Simulation summary

We ran DFT (PBEsol) on NbTaMo7 (Fmm2) and found that its bulk modulus is 261 GPa.

When KLaTa2O6 (Fm-3m) is calculated with DFT (PBEsol), the bulk modulus is 210 GPa.